First-principles data

r2SCAN with HSE06's shift predicts that glassy tantalum lanthanum oxide (La/(Ta+La) = 0.39) (remark: a learned potential made the glass) has a calculated Tauc gap of 4.93 eV and a refractive index at 633 nm of 2.067.